Shear displacement of 1/2[11̄0] across the (111) slip plane in cubic SiC (space group #216) (cut between bilayers, i.e. shuffle set) was studied in PBEsol on r2SCAN geometries (remark: not checked against measurements), where its unstable stacking-fault energy, also relaxed sideways equals 3341 mJ/m².